DFT results

Task: estimate the HSE06 + SOC result for n-type conduction in SrMg(SO4)2 (R-3, no. 148).
Answer: absolute Seebeck coefficient S(T = 600 K) at doping level N = 1e+18 cm⁻³ -487 uV/K, absolute Seebeck coefficient S(T = 600 K) at doping level N = 1e+19 cm⁻³ -292 uV/K and absolute Seebeck coefficient S(T = 600 K) at doping level N = 1e+20 cm⁻³ -119 uV/K

Task: estimate the HSE06 + SOC result for holes in Ge(SO3)2 (P21/c) (remark: The holes are so heavy that they may hop rather than move in bands, which the calculation assumes).
Answer: max. power factor/τ (T = 300 K) 15 ×10¹⁰ W/(m K² s), max. power factor/τ (T = 600 K) 19 ×10¹⁰ W/(m K² s) and max. power factor/τ (T = 900 K) 20 ×10¹⁰ W/(m K² s)

Q: What does r²SCAN give for defect chalcopyrite ZnGa2S4?
A: The strongest IR peak position is 323 1/cm, the infrared intensity I_IR of the strongest IR-active phonon is 1055 km/mol, the infrared intensity sum is 2130 km/mol and the highest LO frequency of the IR-active modes is 396 1/cm.

Task: estimate the r²SCAN result for sodium thallium oxide (Na3TlO2) (Pnma, no. 62).
Answer: pressure shift rate of the highest-frequency vibrational mode 9.7 cm-1/GPa, −d ln ω_max/d ln V 0.91, γ_min for phonon modes with ω ≥ 50 cm-1 -0.3 and bulk modulus of elasticity 42 GPa